DFT-LDA gives the Cd_Mg defect (12-fold site) in dimagnesium germanide (P4/nmm) (on 1 of 16 sublattice sites) (remark: doubtful: it includes the strain energy of another functional's geometry) a substitution energy of 0.36 eV.
PET-OMat-S (machine-learned potential) predicts that As substituting for S (site 2 of 4) in Mo3SnS4Se4 (P3m1) (1 in 12) (remark: doubtful: it includes the strain energy of another functional's geometry) has a substitution energy of 1.38 eV.
SevenNet-l3i5 (machine-learned potential) predicts that Pb substituting for Ga in Nb3GaC2 (P63/mmc) (1 in 8) has a substitution energy of 0.91 eV.
r2SCAN meta-GGA gives the Zn_Ga defect in BaGaBO3F2 (P6_3/m) (on 1 of 6 sublattice sites) a substitution energy of 3.58 eV.
r²SCAN+rVV10+SOC predicts that the Cu_Pt defect in Ca3Pt6PdB2 (C2/m) (on 1 of 18 sublattice sites) (remark: doubtful: it includes the strain energy of another functional's geometry) has a substitution energy of 1.03 eV.
r²SCAN+SOC gives the Pd_Zr defect in zirconium monosulfide (P4/nmm) (on 1 of 16 sublattice sites) (remark: doubtful: it includes the strain energy of another functional's geometry) a substitution energy of 1.25 eV.
r²SCAN+D3(BJ) gives the Te_Sb defect (site 3 of 3) in ordered In0.5Ga0.5As0.25Sb0.75 (Pm) (on 1 of 12 sublattice sites) (remark: doubtful: it includes the strain energy of another functional's geometry) a substitution energy of 0.09 eV.
r2SCAN meta-GGA gives the Na_Sr defect (next to 8 Ag and 4 Zn) in Sr2Ag3Zn (Fmmm) (on 1 of 12 sublattice sites) a substitution energy of 1.07 eV.
HSE06 hybrid DFT predicts that Pb substituting for Ge in GeSe2 (I-42d) (1 in 10) (remark: doubtful: it includes the strain energy of another functional's geometry) has a substitution energy of 0.76 eV.
PET-OMat-S (machine-learned potential) gives the Bi_Zr defect in ordered Zr0.5Ti0.5Se2 (P2/m) (on 1 of 4 sublattice sites) (remark: doubtful: it includes the strain energy of another functional's geometry) a substitution energy of 3.85 eV.
r2SCAN meta-GGA gives the Mn_W defect in ordered W0.5Mo0.5GeSi (Amm2) (on 1 of 6 sublattice sites) a substitution energy of 0.80 eV.
r2SCAN meta-GGA predicts that the Mo_Cr defect in CrRhAs (P31m) (on 1 of 9 sublattice sites) (remark: not the ground state) has a substitution energy of 0.82 eV.
r2SCAN meta-GGA gives the Pb_Y defect in ordered YAs0.5Sb0.5 (R-3m) (on 1 of 14 sublattice sites) a substitution energy of 3.87 eV.
r2SCAN meta-GGA predicts that V substituting for Nb in Zr4NbZn3 (P4/mmm) (1 in 4) has a substitution energy of -0.25 eV.
r²SCAN+SOC predicts that Ta substituting for Nb (site 4 of 4) in Nb15Rh (Pm-3m) (1 in 30) (remark: doubtful: it includes the strain energy of another functional's geometry) has a substitution energy of -0.02 eV.
optB86b-vdW predicts that Bi substituting for Sn in a sheet of TiNiSnS3 (1 in 6) (remark: doubtful: it includes the strain energy of another functional's geometry) has a substitution energy of 0.48 eV.
r2SCAN meta-GGA predicts that the Rh_Sn defect in copper zinc tin sulphide (I-42m) (on 1 of 5 sublattice sites) has a substitution energy of 1.34 eV.
MACE-MPA-0 (machine-learned potential) gives the Hg_In defect (site 1 of 2) in Y3Sc3In2N8 (Pm) (on 1 of 4 sublattice sites) a substitution energy of 2.05 eV.
rev-vdW-DF2 gives the Te_S defect (site 1 of 3) in Cd2Zn4S3Se3 (P3m1) (on 1 of 12 sublattice sites) (remark: doubtful: it includes the strain energy of another functional's geometry) a substitution energy of 0.82 eV.
BEEF-vdW predicts that Au substituting for Ni (4-fold site) in Ni5B3 (Fmmm) (1 in 20) (remark: doubtful: it includes the strain energy of another functional's geometry) has a substitution energy of 2.83 eV.
DFT-LDA gives the Cd_Ga defect in chalcopyrite silver gallium diselenide (on 1 of 10 sublattice sites) (remark: doubtful: it includes the strain energy of another functional's geometry) a substitution energy of 0.88 eV.
r2SCAN meta-GGA gives the Ba_K defect in Cs2KRhF6 (Fm-3m) (on 1 of 4 sublattice sites) a substitution energy of -1.12 eV.
r²SCAN+D3(BJ) gives the Sb_As defect in InAsS3 (Pnma) (on 1 of 8 sublattice sites) a substitution energy of -0.67 eV.
r2SCAN meta-GGA gives the Sn_Sb defect in cuprous hexafluoroantimonate (Fm-3m) (on 1 of 4 sublattice sites) a substitution energy of -1.63 eV.